{"formula": "hafnium gallium boride (Hf5Ga2B8)", "sg": "#187", "xc": "r2SCAN", "ρ [g/cm^3]": 10.45, "energy above the convex hull of competing phases [meV/atom]": 61, "atomization energy per atom [eV per atom]": 6.70, "density of states at the Fermi energy [per eV per atom]": 0.24}